Simulation summary

Compound, System, Theory, Remark, Energy of the initial state relative to the neutral dangling bond alone and HF in the gas [eV], Energy of the transition state relative to the neutral dangling bond alone and HF in the gas [eV]
germanium dangling bond with three silicon neighbors near the interface between SiO₂ and relaxed Si₀.₇₅Ge₀.₂₅(001), "0.5 Å into the Si0.75Ge0.25 from interface 2, total charge 0, reaction: Ge• + HF → Ge-F + H", HSE, "one path at one site in one model; the released atom ends up bonded, not free; not checked against measurements", 0.02, 1.34